Computed values

Formula & Method & Remark & Result \\
\hline
a single Zr adatom on monolayer WS2 & transition-state theory on PBEsol with r2SCAN+rVV10's prefactor & the same calculation in r2SCAN+rVV10 missed its lab check on barriers; a closer site of lower spin may have been missed; the adatom is metastable, as it's lower once it enters or rearranges the surface & per-path rate constant for hopping in the lowest-barrier direction at 25 °C 18 s⁻¹; per-path rate constant for hopping in the lowest-barrier direction at 100 °C 4300 s⁻¹; per-path rate constant for hopping in the lowest-barrier direction at 250 °C 2.1e+06 s⁻¹; per-path rate constant for hopping in the lowest-barrier direction at 400 °C 6.7e+07 s⁻¹ \\
a single W adatom on Ta(110) with Ti in a quarter of its top layer & transition-state theory on RPBE with PBEsol's prefactor & not checked against measurements; the added element's arrangement is assumed & per-path rate constant for hopping in the lowest-barrier direction at 25 °C 0.019 s⁻¹; per-path rate constant for hopping in the lowest-barrier direction at 100 °C 12 s⁻¹; per-path rate constant for hopping in the lowest-barrier direction at 250 °C 20000 s⁻¹; per-path rate constant for hopping in the lowest-barrier direction at 400 °C 1.2e+06 s⁻¹ \\
single Al atom adsorbed on the Rh(111) surface at a biaxial tensile strain of 3% & transition-state theory on RPBE with PBEsol's prefactor & not checked against measurements; the program warned about an electronic state & per-path rate constant for hopping in the lowest-barrier direction at 25 °C 7.5e+08 s⁻¹; per-path rate constant for hopping in the lowest-barrier direction at 100 °C 4.3e+09 s⁻¹; per-path rate constant for hopping in the lowest-barrier direction at 250 °C 3.2e+10 s⁻¹; per-path rate constant for hopping in the lowest-barrier direction at 400 °C 9.5e+10 s⁻¹ \\
single zinc atom supported on bare m-HfO2(-111) & transition-state theory on rev-vdW-DF2 with r2SCAN+rVV10's prefactor & the same calculation in r2SCAN+rVV10 missed its lab check on barriers; the search for paths was incomplete; only a scale, as the barrier is under 3 kT & per-path rate constant for hopping in the lowest-barrier direction at 100 °C 1.5e+12 s⁻¹; per-path rate constant for hopping in the lowest-barrier direction at 250 °C 3.4e+12 s⁻¹; per-path rate constant for hopping in the lowest-barrier direction at 400 °C 5.4e+12 s⁻¹ \\
a single Co adatom on Cu(100) with Cr in a quarter of its top layer & transition-state theory on PBEsol & not checked against measurements; a lower route may have been missed; the added element's arrangement is assumed & per-path rate constant for hopping in the lowest-barrier direction at 25 °C 4.1 s⁻¹; per-path rate constant for hopping in the lowest-barrier direction at 100 °C 1000 s⁻¹; per-path rate constant for hopping in the lowest-barrier direction at 250 °C 570000 s⁻¹; per-path rate constant for hopping in the lowest-barrier direction at 400 °C 1.9e+07 s⁻¹ \\
single Co adatom on one pseudomorphic layer of Cu grown on Ir(111) & transition-state theory on PBEsol with r2SCAN+rVV10's prefactor & not checked against measurements; the added element's arrangement is assumed; only a scale, as the barrier is under 3 kT & per-path rate constant for hopping in the lowest-barrier direction at 250 °C 2.3e+11 s⁻¹; per-path rate constant for hopping in the lowest-barrier direction at 400 °C 3.9e+11 s⁻¹ \\
aluminum adatom on vanadium (110) & transition-state theory on RPBE with PBEsol's prefactor & the same calculation in r2SCAN+rVV10 missed its lab check on barriers; the slab's magnetism may be an artefact & per-path rate constant for hopping in the lowest-barrier direction at 25 °C 8.9e+10 s⁻¹ \\
one Pt adatom on monolayer MoS2 stretched biaxially by 3% & transition-state theory on PBEsol with r2SCAN+rVV10's prefactor & the same calculation in r2SCAN+rVV10 missed its lab check on barriers & per-path rate constant for hopping in the lowest-barrier direction at 25 °C 3.9 s⁻¹; per-path rate constant for hopping in the lowest-barrier direction at 100 °C 890 s⁻¹; per-path rate constant for hopping in the lowest-barrier direction at 250 °C 430000 s⁻¹; per-path rate constant for hopping in the lowest-barrier direction at 400 °C 1.3e+07 s⁻¹ \\
single Sb atom adsorbed on monolayer 1T-HfS2 & transition-state theory on PBEsol & the same calculation in r2SCAN+rVV10 missed its lab check on barriers; assumes that the spin changes freely along the path; the prefactor is assumed, and may be tenfold off & per-path rate constant for hopping in the lowest-barrier direction at 25 °C 5.3e+06 s⁻¹; per-path rate constant for hopping in the lowest-barrier direction at 100 °C 1.1e+08 s⁻¹; per-path rate constant for hopping in the lowest-barrier direction at 250 °C 3.8e+09 s⁻¹; per-path rate constant for hopping in the lowest-barrier direction at 400 °C 2.9e+10 s⁻¹ \\
a single Bi adatom on Si(100)-(2×1), with one Cl on each dimer atom & transition-state theory on rev-vdW-DF2 with r2SCAN+rVV10's prefactor & the same calculation in r2SCAN+rVV10 missed its lab check on barriers; the adatom is metastable, as it's lower once it enters or rearranges the surface; only a scale, as the barrier is under 3 kT & per-path rate constant for hopping in the lowest-barrier direction at 25 °C 1e+11 s⁻¹; per-path rate constant for hopping in the lowest-barrier direction at 100 °C 1.3e+11 s⁻¹; per-path rate constant for hopping in the lowest-barrier direction at 250 °C 1.8e+11 s⁻¹; per-path rate constant for hopping in the lowest-barrier direction at 400 °C 2.1e+11 s⁻¹ \\
a single Ta adatom on Pt(111) under 3% of biaxial compression & transition-state theory on RPBE with r2SCAN+rVV10's prefactor & not checked against measurements & per-path rate constant for hopping in the lowest-barrier direction at 25 °C 1.5e+11 s⁻¹ \\
single Ti atom adsorbed on the Ru(0001) surface at a biaxial tensile strain of 1.5% & transition-state theory on PBEsol with r2SCAN+rVV10's prefactor & not checked against measurements & per-path rate constant for hopping in the lowest-barrier direction at 25 °C 1.6e+06 s⁻¹; per-path rate constant for hopping in the lowest-barrier direction at 100 °C 3.1e+07 s⁻¹; per-path rate constant for hopping in the lowest-barrier direction at 250 °C 9.2e+08 s⁻¹; per-path rate constant for hopping in the lowest-barrier direction at 400 °C 6e+09 s⁻¹ \\